Simulation summary

Compound; Symmetry; System; Functional; Electronic DOS in a window of about ±0.2 eV centered on the Fermi energy [states/eV per atom]; Spin polarization around the Fermi energy [%]; Maximum atom-resolved spin moment [Bohr magnetons]
MnFe4Ni; Amm2; (010) surface, 7.1 Å film; r²SCAN; 0.668; -54.75; 4.143